First-principles data

Ca<sub>3</sub>CoIrO<sub>6</sub> (R-3c) | r²SCAN | d<sub>NN</sub>(Ir–O) 2.01 Å | d<sub>NN</sub>(Co–O) 2.13 Å | d<sub>NN</sub>(Ca–O) 2.31 Å